Calculated properties

gas-phase dissociation ScEt2(NH2) → ScEt2 + NH2 | r2SCAN-D4//ωB97X-D3(BJ) (remark: not checked against measurements) | bond dissociation energy at 0 K 4.34 eV